Calculated properties

Within r²SCAN, Sc4SbS2 [Cmcm, no. 63] is found to have a colour CIELAB (L*) of 72, a colour CIELAB (a*) of 0.00, a colour CIELAB (b*) of 12 and a colour CIELAB (C*) of 12.
Within r²SCAN, Eu3Al2P4 (europium aluminum phosphide) [C2/c, no. 15] is found to have a bulk modulus of 58 GPa.
Within r²SCAN+U, V3O5F [P21, no. 4] is found to have a states at the Fermi level per eV per atom of its element (V 3d) of 0.078, a states at the Fermi level per eV per atom of its element (O 2p) of 0.009 and a states at the Fermi level per eV per atom of its element (F 2p) of 0.003.
C6H12O2 [P-1, no. 2] was studied in HSE, where its computed band gap equals 7.12 eV.
Within r²SCAN, the Mg-Mn-Pt compound MgMnPt2 [P4/mmm, no. 123] is found to have a formation energy of -0.82 eV per atom.
Within r²SCAN+U, FeVF6 [R-3] is found to have a computed least direct gap of 1.39 eV.
La2Rh4ZnGe3 [P-4m2] was studied in r²SCAN, where its elastic constant (C11) equals 169 GPa, its elastic constant (C12) equals 118 GPa, its elastic constant (C13) equals 121 GPa, its elastic constant (C33) equals 172 GPa, its elastic constant (C44) equals 46.0 GPa and its elastic constant (C66) equals 36.1 GPa.
Within r²SCAN, Zr3AgC (zirconium silver carbide) [Cmcm, no. 63] is found to have a volume of 18.4 Å³ per atom.